S4 Sn1 Zr1 (P2/m, #10) | PBE+D3(BJ) | volume: 22 Å³ per atom
C1 Cr1 N1 Zr1 (P3m1, #156), (11-20)-oriented surface, 7.6 Å thick | DFT-PBEsol | mean distance to the nearest neighbour: 1.948 Å | distance between the film's outermost nuclei: 6.198 Å | shortest distance between two atoms: 1.788 Å
Al1 Cu1 Te2 (I-42d, #122), (1 1 0)-oriented surface, 8.5 Å thick | DFT-PBEsol | ionization potential: 5.1 eV
Mg2HgSeTe2 (I-4m2), neutral Mg vacancy, under +2.4% of biaxial strain in the (001) plane (on the ordered crystal's own axes), 30-atom cell | DFT-PBEsol (remark: doubtful) | net spin moment of the cell: 0.201 μB | largest spin moment on one atom: 0.023 μB